When Ti2InC in P63/mmc, #194 is calculated with DFT-r2SCAN, the lowest optical phonon at the zone centre (negative if imaginary) is 67.22 cm⁻¹.
When Y3InN4 in R-3m, #166 is calculated with DFT-PBE, the lowest optical phonon at the zone centre (negative if imaginary) is 80.64 cm⁻¹.
When AgIrCo2 in P4/mmm, #123 is calculated with PET-OMat-S (machine-learned potential), the lowest optical phonon at the zone centre (negative if imaginary) is 89.73 cm⁻¹.
When Fe5Co2Pt2Pd in P4/mmm, #123 is calculated with PET-OMat-S (machine-learned potential), the lowest optical phonon at the zone centre (negative if imaginary) is 48.78 cm⁻¹.
We ran PET-OMat-S (machine-learned potential) on Sc2GaBi3 in P-6m2 and found that its lowest optical phonon at the zone centre (negative if imaginary) is 52.76 cm⁻¹.
We ran DFT-r2SCAN on LiIn3 in Pm-3m and found that its lowest optical phonon at the zone centre (negative if imaginary) is 61.51 cm⁻¹.
We ran DFT-PBEsol on Cu2InGaO4 in P-3m1, #164 (ε = +2.4% along [1-100], all other strain components zero) and found that its lowest optical phonon at the zone centre (negative if imaginary) is 44.79 cm⁻¹.
We ran PET-OMAD-S (machine-learned potential) on a nanosheet of PbSe (in-plane εxx = εyy = +4.8%) and found that its lowest optical phonon at the zone centre (negative if imaginary) is -50.98 cm⁻¹.